First-principles data

Cu5Ge (Cmmm, #65), point defect Cu_Ge^0, 36-atom cell, Ge-rich growth conditions | HSE06 hybrid DFT (remark: doubtful: it includes the strain energy of another functional's geometry) | defect formation enthalpy ΔHf: -0.08 eV
Mg2NbRh4In (P4/mmm), neutral Rh vacancy, 32-atom cell, from the pure elements | DFT (PBEsol) | defect formation enthalpy ΔHf: 2.00 eV
Ba2Pd3AgSb4 (P-4m2, #115), point defect Vac_Sb^0 (site 1 of 3), supercell size: 30 atoms, reference: pure elements | SevenNet-0 (machine-learned potential) | defect formation enthalpy ΔHf: 1.28 eV
Cd2Hg2SeTe3 (Pmm2), neutral Te vacancy (site 1 of 2), 32-atom cell, from the pure elements | DFT (PBEsol) | defect formation enthalpy ΔHf: 1.76 eV
Zr2VAl3 (R-3m, #166), point defect Zr_V^0, supercell size: 24 atoms, reference: pure elements | DFT-LDA | defect formation enthalpy ΔHf: 0.31 eV
LaRhGa (P4/nmm, #129), point defect Rh_La^0, supercell size: 24 atoms, reference: pure elements | PET-OMAD-S (machine-learned potential) | defect formation enthalpy ΔHf: 2.09 eV
Hf2Zr2NbS10 (P3m1), neutral Hf vacancy (site 1 of 2), 45-atom cell, from the pure elements | optB88-vdW (remark: doubtful: it includes the strain energy of another functional's geometry) | defect formation enthalpy ΔHf: 7.78 eV
Mo4S2Se3Te3 (P1, #1), point defect Vac_Mo^0 (next to 2 S, 1 Se and 3 Te), supercell size: 24 atoms, reference: pure elements | PET-MAD-S 1.6 (machine-learned potential) (remark: doubtful: it includes the strain energy of another functional's geometry) | defect formation enthalpy ΔHf: 3.71 eV
AuAlS2 (P42/m), neutral Al vacancy, 32-atom cell, from the pure elements | DFT (PBEsol) | defect formation enthalpy ΔHf: 5.50 eV
CaC6 (P63/mmc, #194), point defect Ca_i^0, 42-atom cell, Ca-rich growth conditions | r2SCAN meta-GGA (remark: doubtful: the cell, or its vacuum, may be too small for this result) | defect formation enthalpy ΔHf: 0.71 eV
Cs2AsTe3 (P21/c, #14), point defect Cs_i^0, supercell size: 24 atoms, reference: pure elements | r2SCAN meta-GGA | defect formation enthalpy ΔHf: -0.34 eV
LaRu2Sb2 (P4/nmm, #129), point defect Vac_La^0, supercell size: 30 atoms, reference: pure elements | r²SCAN+SOC (remark: doubtful: it includes the strain energy of another functional's geometry) | defect formation enthalpy ΔHf: 4.57 eV
TaMo3Ge7Si (Pm, #6), point defect Vac_Ge^0 (next to 5 Ge and 5 Mo), supercell size: 24 atoms, reference: pure elements | r2SCAN meta-GGA | defect formation enthalpy ΔHf: 3.31 eV
MgCdSe2 (P3m1), neutral Cd vacancy (site 1 of 3), 48-atom cell, from the pure elements | MACE-MPA-0 (machine-learned potential) | defect formation enthalpy ΔHf: 2.12 eV
Sc2PbZrO6 (R3, #146), point defect Vac_Zr^0, supercell size: 70 atoms, reference: pure elements | r2SCAN meta-GGA | defect formation enthalpy ΔHf: 12.47 eV
NbMnAu2 (P4/mmm, #123), point defect Vac_Au^0, supercell size: 32 atoms, reference: pure elements | r2SCAN meta-GGA (remark: doubtful: it includes the strain energy of another functional's geometry) | defect formation enthalpy ΔHf: 1.37 eV